First-principles data

Within r2SCAN, orthorhombic Cs<sub>2</sub>Co<sub>3</sub>S<sub>4</sub> [Ibam] is found to have an average self-force constant of Cs of 32 N/m, an average self-force constant of Co of 125 N/m and an average self-force constant of S of 114 N/m. monoclinic (C<sub>6</sub>H<sub>8</sub>N<sub>4</sub>)I<sub>2</sub> [C2/m] was studied in r2SCAN+rVV10, where its average self-force constant of C equals 830 N/m, its average self-force constant of H equals 235 N/m, its average self-force constant of N equals 897 N/m and its average self-force constant of I equals 32 N/m. orthorhombic TlCrMo<sub>2</sub>O<sub>8</sub> [Pnma] was studied in r2SCAN+U, where its average self-force constant of Tl equals 28 N/m, its average self-force constant of Cr equals 329 N/m, its average self-force constant of Mo equals 948 N/m and its average self-force constant of O equals 264 N/m. LTT La<sub>2</sub>NiO<sub>4</sub> was studied in r2SCAN+U, where its average self-force constant of La equals 180 N/m, its average self-force constant of Ni equals 260 N/m and its average self-force constant of O equals 138 N/m.